We ran PBE0-D3(BJ)//ωB97X-D3(BJ) on the gas-phase dissociation HfCl3(OSiMe3) → HfCl3 + OSiMe3 (remark: not checked against measurements) and found that its bond dissociation energy at 0 K is 6.04 eV.